We ran RPBE//r²SCAN+rVV10 on the etch step (*N)2(*NH)SiF + HF(g) + NH3(g) → (*N)2SiF2···*NH2 + NH3(g) (HF adding across the Si-N back bond (to *NH), with NH3 as the proton's relay) on β-Si3N4(0001) with 6.0 OH and 6.0 NH per nm² (1.50 nm² cell) (remark: r2SCAN+rVV10 missed its lab check on barriers; a lower path may exist; the surface is metastable, as it has a lower form) and found that its activation barrier relative to the adsorbed state is 1.94 eV, its transition-state energy relative to the separated reactants is 1.27 eV, its reverse barrier height referenced to the adsorbed products is 1.01 eV and its Ea,overall (largest rise from any state to a later one, incl. desorption) is 1.94 eV.
When the reaction OH* → O* + H* (ligand's decomposition on a metal; following H2O → OH* + H) on uncovered Al(111) surface (A = 1.10 nm² per surface cell) is calculated with rev-vdW-DF2//r²SCAN+rVV10 (remark: not checked against measurements), the activation energy is 0.79 eV and the activation energy of the reverse reaction is 1.32 eV.
We ran rev-vdW-DF2//r²SCAN+rVV10 on the reaction PH3(g) → PH2* + H* (dissociative adsorption; PH2 goes to the Al rest atom and H to the Al adatom) at an adatom and the nearest rest atom (bare Al and bare Al) on clean AlN(0001)-2×2 with Al adatoms (1.00 nm² cell) (remark: r2SCAN+rVV10 missed its lab check on barriers; a lower path may exist; one fragment hasn't reached its own site) and found that its energy barrier relative to the adsorbed reactants is 0.61 eV and its transition-state energy relative to the separated reactants is -0.68 eV.
When the reaction O-BF2* + H2O → O-BF(OH)* + HF (co-reactant's ligand exchange; following O-H* + BF3 → O-BF2* + HF; the grafted B is bonded to one O of the surface) on α-cristobalite SiO2(101) with 4.9 single silanols per nm² (1.63 nm² cell) is calculated with HSE06-D3(BJ)//r²SCAN+rVV10 with a CCSD(T) cluster correction (remark: r2SCAN+rVV10 missed its lab check on barriers), the energy barrier relative to the adsorbed reactants is 0.89 eV, the transition-state energy relative to the separated reactants is 0.03 eV, the reverse activation barrier Ea,r with respect to the adsorbed products is 0.41 eV and the overall ΔE‡ including the desorption step (greatest rise from any state to any that follows it) is 0.89 eV.
When the etch step F2(g) → F (on a further Ge and a further Ge) + F (on the site's own Ge), with the surface's Ge-Ge parted (the first reaction of F2 near the Ge-Si back bond of (*Ge)(*Si)GeF2; once the site has reacted with 1 F2) on Si₀.₅Ge₀.₅(100)-(2×1):F (one F per dimer atom) (at a site with one Ge that starts bonded to F at 1.72, F at 1.78, Si at 2.40 and Ge at 2.43 Å, 1.22 nm² cell) is calculated with r²SCAN+rVV10 (remark: this method missed its lab check on barriers; another bond may react more easily; no saddle was found; one random arrangement of the alloy; the barrier from the intact adsorbed state is unknown), the energy barrier measured from the path's initial state is 0.00 eV.
We ran HSE06-D3(BJ)//r²SCAN+rVV10 on the reaction O-H* + V(NMe2)4 → O-V(NMe2)3* + HNMe2 (first ligand exchange) on hydroxylated α-Al2O3(0001), with 15.3 bridging OH per nm² (1.37 nm² cell) (remark: r2SCAN+rVV10 missed its lab check on barriers) and found that its activation barrier relative to the adsorbed state is 1.27 eV, its transition-state energy relative to the separated reactants is 0.38 eV, its Eb,rev referenced to the adsorbed products is 1.92 eV and its Ea,overall incl. desorption (largest energy increase from any state to a later one) is 1.27 eV.
We ran ωB97M-V//r²SCAN+rVV10 on the reaction Si2Cl6 → SiCl3* + SiCl3* (dissociative adsorption; SiCl3 = trichlorosilyl) on bare MgO(100) (1.41 nm² cell) (remark: r2SCAN+rVV10 missed its lab check on barriers) and found that its activation barrier from the start of the path is 0.72 eV, its transition-state energy relative to the separated reactants is 0.15 eV, its reverse barrier (from the adsorbed state) is 2.04 eV and its Ea,overall (largest energy increase from any state to a later one) is 0.72 eV.
When the reaction GeH4(g) → GeH3* + H* (dissociative adsorption; GeH3 goes to the C atom and H to the Si atom) at two bonded surface atoms (bare Si and bare C) on (112̄0) surface of 4H-SiC with H adsorbed on the remaining sites (in-plane supercell area of 1.07 nm²) is calculated with HSE06-D3(BJ)//r²SCAN+rVV10 with a ωB97M-V cluster correction (remark: r2SCAN+rVV10 missed its lab check on barriers), the energy barrier relative to the adsorbed reactants is 0.28 eV, the transition-state energy relative to the separated reactants is -0.16 eV, the activation barrier for the reverse reaction is 2.56 eV and the overall ΔE‡ (greatest rise from any state to any that follows it) is 0.28 eV.
When the reaction Me* + H* → CH4 (ligand's removal by adsorbed hydrogen; following CH4 → Me* + H*) on bare Pt(111) (1.07 nm² cell) is calculated with RPBE//r²SCAN+rVV10 (remark: not checked against measurements; its electronic state is in doubt), the activation energy is 0.78 eV and the Eb,rev referenced to the adsorbed products is 0.97 eV.
We ran HSE06-D3(BJ)//r²SCAN+rVV10 on the etch step (*As)2(*Br)2InBr → the surface without it + InBr3(g) (InBr3 leaving; once the site has reacted with 3 Br2) on clean In₀.₅Ga₀.₅As(110) (surface area of 1.46 nm² per cell) (remark: not checked against measurements; the alloy is an ordered stand-in; the products lie above the transition state; the saddle covers only part of the step) and found that its activation energy is 0.77 eV and its Ea,overall (largest rise from any state to a later one, incl. desorption) is 1.88 eV.
When the reaction Si-H* + Ni(iPr-amd)2 → Si-Ni(iPr-amd)* + HiPr-amd (ligand exchange on a hydrogen-ended surface; iPr-amd = N,N'-diisopropylacetamidinato) on H-passivated Si(100)-(2×1), each dimer atom bonded to one H (A = 1.18 nm² per surface cell) is calculated with RPBE//r²SCAN+rVV10 (remark: not checked against measurements; a lower path may exist; a spin crossing wasn't calculated; crowded by its periodic images), the activation barrier relative to the adsorbed state is 1.93 eV, the transition-state energy relative to the separated reactants is 2.70 eV and the Eb,rev referenced to the adsorbed products is 1.12 eV.
We ran HSE06-D3(BJ)//r²SCAN+rVV10 with a ωB97M-V cluster correction on the reaction Si2Cl6(g) → Si2Cl5* + Cl* (dissociative adsorption) at the two atoms of one dimer (bare Ge and bare Ge) on Ge(001)-(2×1):H surface, apart from the reacting sites (A = 2.56 nm² per surface cell) (remark: r2SCAN+rVV10 missed its lab check on barriers; a barrierless path may exist) and found that its activation barrier relative to the adsorbed state is 0.52 eV, its transition-state energy relative to the separated reactants is -0.20 eV, its activation energy of the reverse reaction is 1.92 eV and its Ea,overall (largest energy increase from any state to a later one) is 0.52 eV.
We ran RPBE//r²SCAN+rVV10 on the reaction O-H* + ZrCp(NMe2)3 → O-Zr(C5H5)(NMe2)2* + HNMe2 (first ligand exchange) on hydroxylated β-Ga₂O₃(010) with 5.8 terminal and 5.8 bridging OH/nm² (A = 1.37 nm² per surface cell) (remark: r2SCAN+rVV10 missed its lab check on barriers; a barrierless path may exist; a lower path may exist) and found that its activation barrier relative to the adsorbed state is 1.02 eV, its transition-state energy relative to the separated reactants is 1.46 eV and its Eb,rev referenced to the adsorbed products is 0.52 eV.
When the etch step *TaOF + *F → TaOF2(g) (the Ta is an adatom, and takes F from the terrace) on Ta(110) with 7.3 F/nm² on the terrace (surface area of 1.23 nm² per cell) is calculated with r²SCAN+rVV10 (remark: not checked against measurements; a higher saddle may lie on the way), the activation energy is 0.92 eV and the reverse barrier height referenced to the adsorbed products is 0.64 eV.
When the reaction Ge-O + HCl → Ge-Cl + H-O of one molecule with one Ge-O bond in GeO₂ glass (at the bond with the lowest TS energy found) is calculated with rev-vdW-DF2 on r²SCAN+rVV10 geometries (remark: barely checked against measurements; a learned potential made the glass; probably about 0.2 eV too low, to judge by coupled cluster on molecules; a higher saddle may lie on the way), the barrier height from the molecule's lowest-energy configuration adjacent to the bond is 0.44 eV.
We ran r²SCAN on r²SCAN+rVV10 geometries on the reaction Si-O + NH3 → Si-NH2 + H-O of one molecule with one Si-O bond in TiSi₂O₆ glass (single typical site, bond length 1.6 Å, target Si coordination: 4 O, leaving O coordination: 1 Si and 2 Ti, angles to the bond at O: 100°, 151°) (remark: barely checked against measurements; a learned potential made the glass; other bonds change too; probably about 0.2 eV too low, to judge by coupled cluster on molecules; the search is unsure in glasses with a metal; includes the molecule's move from another atom, where it may react more easily; the attacked bond doesn't fully break) and found that its barrier height from the molecule's lowest-energy configuration adjacent to the bond is 2.16 eV.
We ran r²SCAN+rVV10 on the ligand transfer F* + Zn(CH3)2 → CH3* + ZnF(CH3), which hands CH3 to a top In atom (originally bonded to 6 F) on InF₃ (011̄2) surface (surface area of 1.17 nm² per cell) (remark: this method missed its lab check on barriers; a barrierless path may exist; a lower path may exist; the saddle may be that of another motion) and found that its activation barrier relative to the adsorbed state is 0.01 eV, its transition-state energy relative to the separated reactants is -0.46 eV and its reverse barrier height referenced to the adsorbed products is 0.93 eV.
We ran r²SCAN+rVV10 on the ligand transfer F* + Si(CH3)3(NMe2) → NMe2* + SiF(CH3)3, which hands NMe2 to a top Hf atom (originally bonded to 6 F) on amorphous HfF4 (1.39 nm² cell) (remark: this method missed its lab check on barriers; one site of one small amorphous model) and found that its activation barrier relative to the adsorbed state is 1.40 eV, its transition-state energy relative to the separated reactants is -0.32 eV, its reverse barrier height referenced to the adsorbed products is 0.74 eV and its Ea,overall (largest rise from any state to a later one, incl. desorption) is 1.47 eV.
When the reaction O-H* + HfCp(NMe2)3 → O-Hf(C5H5)(NMe2)2* + HNMe2 (first ligand exchange) on hydroxylated hexagonal La2O3(0001), with 10.0 OH per nm² (in-plane supercell area of 1.20 nm²) is calculated with rev-vdW-DF2//r²SCAN+rVV10 (remark: r2SCAN+rVV10 missed its lab check on barriers), the energy barrier relative to the adsorbed reactants is 0.26 eV, the transition-state energy relative to the separated reactants is -0.86 eV, the reverse activation barrier Ea,r with respect to the adsorbed products is 0.80 eV and the overall ΔE‡ including the desorption step (greatest rise from any state to any that follows it) is 0.26 eV.
We ran r²SCAN+rVV10 on the etch step SF4(g) → F (on 1 Zr) + SF3 (on 1 O and 2 Zr) (SF4 breaking its S-F bond) on monoclinic ZrO₂ (1̄11) surface without adsorbates (simulation cell of 1.33 nm²) (remark: not checked against measurements; no saddle was found; the barrier from the intact adsorbed state is unknown) and found that its energy barrier measured from the path's initial state is 0.00 eV.
When the reaction Si-Si + H2S → Si-SH + H-Si of one molecule with one Si-Si bond in hydrogenated amorphous silicon carbide (SiC:H) with 42% H (modelled as Si40C44H60) (at the bond with the lowest transition state found) is calculated with r²SCAN+rVV10 (remark: barely checked against measurements; the glass is a bond-switching model; probably about 0.2 eV too low, to judge by coupled cluster on molecules), the barrier height from the molecule's lowest-energy configuration adjacent to the bond is 1.18 eV.
When the etch step *SH + *SH → *S + H2S(g) (H2S forming from SH and a neighbouring SH; once the site has reacted with 2 HBr) on bare cubic zinc-blende ZnS(110) (surface area of 1.22 nm² per cell) is calculated with HSE06-D3(BJ)//r²SCAN+rVV10 (remark: not checked against measurements; the initial surface may have a lower form), the activation energy is 1.18 eV and the reverse barrier height referenced to the adsorbed products is 1.07 eV.
We ran HSE06-D3(BJ)//r²SCAN+rVV10 on the etch step *GaCl + HCl(g) → *GaCl-Cl + H (on 1 As), where Cl is shared with Ga (HCl splitting its H-Cl bond; once the site has reacted with 1 HCl) on clean GaAs(110) surface (simulation cell of 1.35 nm²) (remark: not checked against measurements; a barrierless path may exist; a higher saddle may lie on the way; a lower path may exist; the molecule first splits at other atoms; the saddle covers only a later part of the step) and found that its energy barrier measured from the path's initial state is 1.13 eV and its transition-state energy relative to the separated reactants is -0.15 eV.
We ran HSE06-D3(BJ)//r²SCAN+rVV10 on the reaction O-H* + O-WF5* → (O)2WF4* + HF (later ligand exchange; following O-H* + WF6 → O-WF5* + HF; the grafted W is bonded to two O of the surface) on hydroxylated monoclinic HfO2(-111), with 2.3 terminal OH and 2.3 bridging OH per nm² (1.31 nm² cell) (remark: r2SCAN+rVV10 missed its lab check on barriers) and found that its activation energy is 1.37 eV, its reverse activation barrier Ea,r with respect to the adsorbed products is 0.09 eV and its overall ΔE‡ including the desorption step (greatest rise from any state to any that follows it) is 1.91 eV.